crystal	symmetry	system	lab value	method	remark	theoretical bandgap [eV]
rhombohedral MnPtF₆	R3̄	+1% [112̄0] uniaxial strain	-	HSE06 hybrid DFT	-	3.78
rhombohedral B₄Al₃NP₆	R3m	-	-	DFT (PBEsol)	-	0.00
monoclinic tungsten diarsenide	C2/m	biaxially strained by +0.5% in the (001) plane	-	optB86b-vdW	-	0.00
monoclinic In₂Al₂PSb₂As	C2	in the Ga₂Al₂PSb₂As lattice	-	HSE06 hybrid DFT	-	1.65
Cu3Si	Pm-3m	on the lattice of Ni3Si	-	r2SCAN meta-GGA	-	0.00
orthorhombic TiPt₄Al	Cmmm	-	-	optB88-vdW	-	0.00
monoclinic Cs₂KInBr₄	P2/m	-	-	HISS	-	4.00
hexagonal ScPtGa	P6̄m2	-	-	HSEsol+SOC	-	0.00
hexagonal Ti₄C₂AsP	P6̄m2	-	-	HISS	-	0.00
tetragonal CuTlGeS₄	I4̄	-	-	DD-RSH-CAM	-	1.80
orthorhombic Mg₃VO₄	Cmmm	-	-	HSE06 hybrid DFT	not the ground state	2.20
double perovskite Cs₂NaScBr₆	-	-	-	HSE06 hybrid DFT	-	4.59
tetragonal Y₆Pd₂LiHg₃	I4mm	-	-	HISS	-	0.00
trigonal Hg₃ZnS₃Se	P3m1	-	-	HSE06 hybrid DFT	-	0.46
BaTa2O6	C2/m	-	BaTa2O6 (orthorhombic): band gap = 4.1 eV	HSE06 hybrid DFT	-	5.60
BaMg2P2O8	R-3	-	-	DFT-LDA	-	5.46